DFT results

Calculations on LiTe3 (C2) (treated as non-magnetic) with r²SCAN+rVV10 yield a mass per unit volume of 5.13 g/cm3 and a cohesive energy E_c of 2.65 eV atom⁻¹. Experimentally, LiTe3 (trigonal, P-3c1) has a density of 5.53 g/cm³ (X-ray density).
With r²SCAN, we obtain for D019 Fe3Sn (P6_3/mmc) a bulk modulus B_0 of 116 GPa.